Simulation summary

formula; case; method; remark; result
amorphous HfO2 with 6.7 OH per nm²; "reaction [C5H7O2]* + HfI4 → I* + [C5H7O2]HfI3* at a full inhibitor layer of acetylacetone (enol) (bound by Hacac + OH* → C5H7O2* + H2O; 3.3 per nm²), less one molecule per cell,, 1.19 nm² cell"; r2SCAN+rVV10; "not checked against measurements; one patch of a glass that a learned potential made"; reaction energy from the separated reactants to the adsorbed products 0.02 eV
BH2I* → BH2* + I* on Mo(321); -; r2SCAN+rVV10//rev-vdW-DF2; not checked against measurements; reaction energy with each species adsorbed separately -1.54 eV
reaction Hdmap* → dmap* + H* on Ni/Si-terminated NiSi(111); Hdmap: 1-dimethylamino-2-propanol, dmap: 1-dimethylamino-2-propoxide; rev-vdW-DF2; not checked against measurements; reaction energy with each species adsorbed separately -1.41 eV
amorphous Si3N4 film surface with NH2 and NH site densities of 4.3 and 4.3 nm⁻², respectively; "reaction Ru(tmm)(CO)3 → Ru(tmm)(CO)2* + CO (Ru(tmm)(CO)3 = tricarbonyl(trimethylenemethane)ruthenium) at a full inhibitor layer of benzotriazole (bound by benzotriazole + NH2* → C6H4N3* + NH3; 3.4 per nm²), less one molecule per cell,, 1.16 nm² cell"; HSE06-D3(BJ)//r2SCAN+rVV10; "not checked against measurements; its edge-sharing tetrahedra may be unusually reactive; one patch of a glass that a learned potential made; the slab has a lower form"; "reaction energy from the separated reactants to the adsorbed products 0.47 eV; overall reaction energy, separated reactants to separated products 0.62 eV"
NHNH* → NHN* + H* on W(110); -; RPBE//rev-vdW-DF2; not checked against measurements; reaction energy with each species adsorbed separately -0.48 eV
the reaction Al(CH3)2Cl2* + RuCl(CO)3* → Ru(CH3)Cl(CO)3* + Al(CH3)Cl2* on Al-terminated RuAl(100); -; RPBE//rev-vdW-DF2; this method puts whole depositions too far uphill; reaction energy with each species adsorbed separately 0.31 eV
clean TiN (100) facet; reaction benzaldehyde → C7H5O* + H* (by C-H scission, on the surface's metal atoms), 1.16 nm² cell; rev-vdW-DF2//r2SCAN+rVV10; "not checked against measurements; the product is barely a minimum"; reaction energy from the separated reactants to the adsorbed products 0.00 eV
Ir(111) with 5.9 Cl per nm² on its terrace; etch step *IrCl2 + *Cl → IrCl3(g) (the Ir is an adatom, and takes Cl from the terrace), 1.02 nm² cell; RPBE//r2SCAN+rVV10; "not checked against measurements; the open-shell product is less sure"; "ΔE_rxn (to separated products) 2.06 eV; desorption energy of the volatile product 2.43 eV; negative of the adsorption energy of the gaseous product in its most stable adsorbed form found 2.46 eV"
the reaction MoF* + H* → Mo* + HF* on Si-terminated Mo3Si(110); -; rev-vdW-DF2; this method puts whole depositions too far uphill; reaction energy with each species adsorbed separately 1.50 eV
splitting of chemisorbed CH3CH2CH2 into adsorbed CH3CHCH2 and a hydrogen adatom on Al-terminated Al3Ti(110); -; r2SCAN+rVV10//rev-vdW-DF2; not checked against measurements; reaction energy with each species adsorbed separately 0.54 eV
the reaction SiFI2* → SiFI* + I* on Si-terminated IrSi(011) (axes b < a < c); -; RPBE//rev-vdW-DF2; not checked against measurements; reaction energy with each species adsorbed separately -0.74 eV
Langmuir–Hinshelwood step acac(a) + H2O(a) → Hacac(a) + OH(a) over Ru(10-11); Hacac: acetylacetone (enol), acac: acetylacetonate; rev-vdW-DF2; not checked against measurements; reaction energy with each species adsorbed separately 0.05 eV
H-terminated Si(001)-(2×1) under −3.0% in-plane strain; "reaction BH3(g) + H* → BH2* + H2(g) (exchange with a surface group; the two bonds swap partners) at a surface Si atom, 2.22 nm² cell"; ωB97M-V//r2SCAN+rVV10; "not checked against measurements; other bonds change too"; reaction energy ΔE, separated reactants → separated products 0.10 eV
the reaction CH3OH* → CH2OH* + H* on Si-terminated NbSi2(10-12); -; RPBE//rev-vdW-DF2; not checked against measurements; reaction energy with each species adsorbed separately -0.08 eV
clean Si(001)-2x1; "reaction SiCl2(g) → SiCl2* (addition to dangling bonds; the Si atom bridges the two sites) at the two atoms of one dimer (bare Ge and bare Ge), 2.36 nm² cell"; r2SCAN+rVV10; not checked against measurements; reaction energy ΔE, separated reactants → product -2.26 eV
amorphous MoO3 with 4.1 OH per nm² (a model of molybdenum's native oxide), carrying the product of Mo(CO)6 → Mo(CO)5* + CO; reaction Mo(CO)5* + H2 → Mo(CO)4(H2)* + CO, 1.46 nm² cell; r2SCAN+rVV10; "not checked against measurements; its electronic state is in doubt; one patch of a glass that a learned potential made; the precursor's own reaction is doubtful"; overall reaction energy, separated reactants to separated products 0.90 eV
a-SiO2 slab with 4.1 surface OH per nm²; "reaction [C2H3O2]* + HfCp2Me2 → Me* + [C2H3O2]Hf(C5H5)2Me (HfCp2Me2 = bis(cyclopentadienyl)dimethylhafnium) at a full inhibitor layer of acetic acid (bound by AcOH + OH* → C2H3O2* + H2O; 3.4 per nm²), 1.45 nm² cell"; ωB97M-V//r2SCAN+rVV10; "not checked against measurements; one patch of a glass that a learned potential made; the separated products may be too high; the slab has a lower form"; overall reaction energy, separated reactants to separated products -0.83 eV
H-covered GaN(0001), strained by −3.0% in its plane; reaction H* + H* → H2(g) (recombinative desorption) at two neighbouring top atoms (Ga-H and Ga-H), H on three top atoms in four, 0.99 nm² cell; RPBE//r2SCAN+rVV10; not checked against measurements; "reaction energy with products at infinite separation 1.98 eV; reaction energy to the adsorbed products, before desorption 2.05 eV; desorption energy of the gas-phase product -0.07 eV"
the reaction Me-amd* + H2O* → HMe-amd* + OH* on Rh(111); HMe-amd: N,N'-dimethylacetamidine, Me-amd: N,N'-dimethylacetamidinate; r2SCAN+rVV10//rev-vdW-DF2; "not checked against measurements; the slab's lower magnetic state isn't used"; reaction energy with each species adsorbed separately -0.10 eV
reaction Ni(Cp)* → Ni(cyclo[CCHCHCHCH])* + H* on Al/Ni-terminated NiAl(110); -; RPBE//rev-vdW-DF2; this method puts whole depositions too far uphill; reaction energy with each species adsorbed separately 1.27 eV
the reaction CH3CHNCH3* → CH3CNCH3* + H* on Cu(111); -; r2SCAN+rVV10//rev-vdW-DF2; not checked against measurements; reaction energy with each species adsorbed separately 0.14 eV
borophosphosilicate glass with three B and two P to 14 Si (modelled as Si28B6P4O75); reaction Si-O + NH3 → Si-NH2 + H-O of one molecule with one Si-O bond, lowest found in a search over such bonds; rev-vdW-DF2 on r2SCAN+rVV10 geometries; "the same calculation in r2SCAN+rVV10 missed its lab check on reaction energies; the glass is a bond-switching model"; product-state energy with the free molecule plus empty glass as the zero of energy (negative = more stable) -0.08 eV
reaction Al(C2H5)2(MeCp)* → Al(C2H5)2* + (MeCp)* on Al/Sc-terminated Al3Sc(111); -; r2SCAN+rVV10//rev-vdW-DF2; this method puts whole depositions too far uphill; reaction energy with each species adsorbed separately -0.94 eV
RhCl(PF3)2(ads) → RhCl(PF3)(ads) + PF3(ads) on mixed-terminated (Al/Rh) RhAl(110); -; r2SCAN+rVV10//rev-vdW-DF2; this method puts whole depositions too far uphill; reaction energy with each species adsorbed separately -1.07 eV
reaction Mo((CH3)3CNH)(NH2)* → Mo((CH3)3CNH)(NH)* + H* on Mo/N-terminated β-Mo2N(001); -; optB88-vdW//rev-vdW-DF2; "this method puts whole depositions too far uphill; the program warned about an electronic state"; reaction energy with each species adsorbed separately 0.04 eV
surface reaction Al(CH3CH(CH2)CH3)2(ads) + CuCl(ads) → Al(CH3CH(CH2)CH3)2Cl(ads) + Cu(ads) on θ-CuAl2(001) with Al termination; -; RPBE//rev-vdW-DF2; "this method puts whole depositions too far uphill; the surface itself rearranges"; reaction energy with each species adsorbed separately -0.07 eV
the reaction Al(CH3)2* + IrCl(CO)3* → Al(CH3)2Cl* + Ir(CO)3* on Al/Ir-terminated IrAl(110); -; optB88-vdW//rev-vdW-DF2; this method puts whole depositions too far uphill; reaction energy with each species adsorbed separately -0.96 eV
otherwise clean Si0.25Ge0.75(001)-2×1, strained to the lattice of Si (−3.0%); reaction Cl* + H* → HCl(g) (recombinative desorption) at the two atoms of one dimer (Si-Cl and Si-H), 2.36 nm² cell; HSE06-D3(BJ)//r2SCAN+rVV10; "not checked against measurements; one random arrangement of the alloy"; "reaction energy with products at infinite separation 2.78 eV; reaction energy to the adsorbed products, before desorption 2.32 eV; desorption energy of the gas-phase product 0.46 eV"
reaction Ta((CH3)3CN)(N(CH3)2)3(NH3)* → Ta((CH3)3CN)(N(CH3)2)3* + NH3* on N-terminated ε-TaN(10-11); -; r2SCAN+rVV10//rev-vdW-DF2; this method puts whole depositions too far uphill; reaction energy with each species adsorbed separately -1.70 eV
clean Si(001)-(2×1) surface, εxx = εyy = −1.5%; "reaction In (second layer) + Si (top layer) → In (top layer) + Si (second layer) (direct exchange between the top two layers; the two bonded atoms swap places directly, with no adatom or vacancy to help), 2.29 nm² cell"; r2SCAN+rVV10; "not checked against measurements; its electronic state is in doubt; the surface rearranged as it relaxed"; reaction energy (negative = exothermic) -0.70 eV
Si3H8* → SiH3SiH2SiH2* + H* on O-precovered, Si-terminated tetragonal MoSi2(112) (12.1 O/nm²); 1.24 nm² cell; r2SCAN+rVV10//rev-vdW-DF2; "not checked against measurements; the surface itself rearranges; the layer has a lower arrangement that the search missed; may include a further rebuilding of the surface"; reaction energy with each species adsorbed separately -0.43 eV
otherwise H-covered AlN(0001)-(2×2) N-adatom surface; reaction Cl* + H* → HCl(g) (recombinative desorption) at an adatom and the nearest rest atom (N-H and Al-Cl), 1.00 nm² cell; rev-vdW-DF2//r2SCAN+rVV10; not checked against measurements; reaction energy with products at infinite separation 4.66 eV